Computed values

| Compound | Space group | System | Functional | Result |
|---|---|---|---|---|
| Nb₂MnFe₃ | P6₃/mmc | - | r2SCAN meta-GGA | elastic shear modulus 91 GPa; Young's modulus E 230 GPa |
| Mg2PbGeP4 | I-4 | - | derived from AMSET without the carriers' screening of phonons (r2SCAN's bands fitted to HSE06's, with spin-orbit coupling), and from the phonons' Boltzmann equation (r2SCAN) | peak n-type ZT at 900 K with the lattice thermal conductivity scaled from 300 K 0.323 |
| ordered Hg₀.₅Cd₀.₅Te | R3m | - | HSE06 hybrid DFT | theoretical band gap 0.6 eV |
| BaBiBS4 | P-1 | (201) surface | r2SCAN meta-GGA | surface energy per unit area 0.2 J m-2 |